DFT results

crystal, space group, method, volume [A^3/atom]
orthorhombic LiCaAu, "Pnma, no. 62", r2SCAN meta-GGA, 22